DFT results

TiNb2CN2 (space group Imm2), point defect Hf(Nb) (site 1 of 2), 10% Hf-doped
functional: TPSS
electronic density of states near the Fermi level (within about 0.4 eV): 0.357 states/eV per atom

w-boron nitride, (10-10)-oriented surface, d_slab = 6.6 Å
functional: vdW-DF2
remark: doubtful: it includes the strain energy of another functional's geometry
specific surface energy: -0.89 J/m²

Zn2SSe (space group R3m), (11-20) surface, 5.8 Å film
functional: GGA-PBE
EA: 3.60 eV

MnBi2Te4 (space group R-3m), freestanding sheet, 2L
functional: DFT-LDA
EA: 4.25 eV